DFT results

Al3CrLa2 (P63/mmc) by DFT (r2SCAN) → ΔHf -0.39 eV per atom